DFT results

C on As's site next to Ga on As's site in zinc-blende GaAs in F-43m (charge 0, spin 1/2, about Cs symmetry, nucleus: As with 4 Ga at 2.45 to 2.47 Å, 4.02 Å from the atom with the most spin, mean of 2 alike) was studied in PBEsol on HSE06 geometries (remark: probably depends on the cell's size; the isotropic part lacks core polarization; in a test radical the isotropic part was over 25% off the all-electron value), where its Fermi contact hyperfine constant of ⁷⁵As equals 26.8 MHz and its axial hyperfine interaction parameter b for ⁷⁵As (where A∥ = a + 2b) equals 21.7 MHz.